| crystal | symmetry | system | functional | remark | result |
|---|---|---|---|---|---|
| CoIr7Sc4 | C2/m, #12 | +2.4% [001] uniaxial strain | DFT-PBE | doubtful: it includes the strain energy of another functional's geometry | E(ε) − E(0) -0.046 meV atom⁻¹ |
| NbTaO5 | Pm, #6 | -3% [001] uniaxial strain | MACE-MPA-0 (machine-learned potential) | doubtful | E(ε) − E(0) 5.454 meV atom⁻¹; uniaxial stress (+ tensile, − compressive) -3.907 GPa |
| Ti2ZrSr3O9 | P-3m1, #164 | -1.5% [0001] uniaxial strain | rigid-ion Morse (force field) | - | E(ε) − E(0) 2.331 meV atom⁻¹; uniaxial stress (+ tensile, − compressive) -3.893 GPa |
| NbW3S7Se | Pm | +1% biaxial strain in the (001) plane | PBE+D3(BJ) | - | E(ε) − E(0) 2.953 meV atom⁻¹; average in-plane stress (σxx + σyy)/2 (tensile > 0) 2.675 GPa |
| ReW3 | Immm, #71 | +4.5% strain along [001], no Poisson relaxation | MACE-MPA-0 (machine-learned potential) | - | E(ε) − E(0) 46.19 meV atom⁻¹; uniaxial stress (+ tensile, − compressive) 19.12 GPa |
| BiMn2VO7 | Cm | +1% biaxial strain in the (001) plane | MACE-MPA-0 (machine-learned potential) | - | E(ε) − E(0) 1.462 meV atom⁻¹; average in-plane stress (σxx + σyy)/2 (tensile > 0) 1.800 GPa |
| MgZnO2 | P-6m2 | -0.75% biaxial strain in the (10-10) plane | SevenNet-l3i5+D3(BJ) (machine-learned potential) | - | E(ε) − E(0) 0.603 meV atom⁻¹; average in-plane stress (σxx + σyy)/2 (tensile > 0) -1.142 GPa |
| SnSi7 | P-43m, #215 | -1% (001) biaxial strain | optB88-vdW | - | E(ε) − E(0) 2.076 meV atom⁻¹; average in-plane stress (σxx + σyy)/2 (tensile > 0) -1.528 GPa |
| ZrSn3S8 | C2/m | -0.5% uniaxial strain along [010] | MACE-MPA-0+D3(BJ) (machine-learned potential) | - | E(ε) − E(0) 0.212 meV atom⁻¹; uniaxial stress (+ tensile, − compressive) -0.635 GPa |
| CdAl4O7 | C2/c | +2.4% uniaxial strain along [100], other dimensions held | DFT-PBEsol | - | E(ε) − E(0) 3.733 meV atom⁻¹; uniaxial stress (+ tensile, − compressive) 4.392 GPa |
| Bi2Se | P-3m1, #164 | +1% (10-10) biaxial strain | PET-MAD-S 1.6 (machine-learned potential) | - | E(ε) − E(0) 1.123 meV atom⁻¹; average in-plane stress (σxx + σyy)/2 (tensile > 0) 0.553 GPa |
| cubic perovskite RbZnF3 | Pm-3m | +0.75% shear strain between [110] and [001] | DFT-PBE | - | E(ε) − E(0) 0.098 meV atom⁻¹; τ_shear 0.277 GPa |
| AlCu | P-6m2 | +0.8% biaxial strain in the (0001) plane | EAM (force field) | doubtful: it relaxed to a cell whose proportions differ from the given one's by over 8% | E(ε) − E(0) 0.865 meV atom⁻¹; average in-plane stress (σxx + σyy)/2 (tensile > 0) 1.207 GPa |
| NaTiNBr | R3m | +3% biaxial strain in the (0001) plane | MACE-MPA-0 (machine-learned potential) | - | E(ε) − E(0) 15.43 meV atom⁻¹; average in-plane stress (σxx + σyy)/2 (tensile > 0) 4.770 GPa |
| SnPbS2 | Cm, #8 | -3% (010) biaxial strain | PET-MAD-S 1.6 (machine-learned potential) | - | E(ε) − E(0) 12.54 meV atom⁻¹; average in-plane stress (σxx + σyy)/2 (tensile > 0) -2.855 GPa |
| Zn2MgCdTe4 | Pmm2, #25 | +1.5% [010] uniaxial strain | MACE-MPA-0 (machine-learned potential) | - | E(ε) − E(0) 0.958 meV atom⁻¹; uniaxial stress (+ tensile, − compressive) 0.619 GPa |
| ZnMg2O3 | P-3m1, #164 | -0.8% (0001) biaxial strain | DFT-r2SCAN | - | E(ε) − E(0) 1.715 meV atom⁻¹; average in-plane stress (σxx + σyy)/2 (tensile > 0) -3.243 GPa |
| MoW2TaP4 | Cm, #8 | under biaxial strain of +1.6% in the (001) plane, other dimensions fixed | PET-OMAD-S (machine-learned potential) | - | E(ε) − E(0) 12.36 meV atom⁻¹; average in-plane stress (σxx + σyy)/2 (tensile > 0) 8.258 GPa |
| Si6Ge5C | Cm, #8 | +1.8% shear deformation between [001] and [010] | SevenNet-0 (machine-learned potential) | - | E(ε) − E(0) 0.580 meV atom⁻¹; τ_shear 0.529 GPa |
| ScInN2 | P3m1 | -1.5% biaxial strain in the (0001) plane | DFT-PBE | - | E(ε) − E(0) 4.661 meV atom⁻¹; average in-plane stress (σxx + σyy)/2 (tensile > 0) -3.277 GPa |
| Mo2W2Se7Te | Pm, #6 | under biaxial strain of +2% in the (001) plane, other dimensions fixed | GFN1-xTB (tight binding) | - | E(ε) − E(0) 7.991 meV atom⁻¹; average in-plane stress (σxx + σyy)/2 (tensile > 0) 3.172 GPa |
| Cs2LaTa2O8 | P4/mmm | -0.8% uniaxial strain along [100] | DFT-PBE | - | E(ε) − E(0) 0.681 meV atom⁻¹; uniaxial stress (+ tensile, − compressive) -1.394 GPa |
| GaInS3 | C2/m, #12 | -1% (100) biaxial strain | PET-OMat-S (machine-learned potential) | - | E(ε) − E(0) 0.799 meV atom⁻¹; average in-plane stress (σxx + σyy)/2 (tensile > 0) -0.461 GPa |
| NiCu4 | R-3m | +2.4% uniaxial strain along [0001] | PET-OMat-S (machine-learned potential) | - | E(ε) − E(0) 4.430 meV atom⁻¹; uniaxial stress (+ tensile, − compressive) 5.088 GPa |